DFT results

[DFT (PBEsol)] polar o-phase of ZrO2 (Pca2₁), stress-free, single domain, axis 1 the long one and 3 along the polarization as counted from fluorite (remark: not checked against measurements): piezoelectric constant e33 = -1.56 C/m², piezoelectric constant e31 = -1.57 C/m², piezoelectric constant e32 = -1.80 C/m², piezoelectric constant e15 = -0.26 C/m², piezoelectric constant e24 = 0.78 C/m²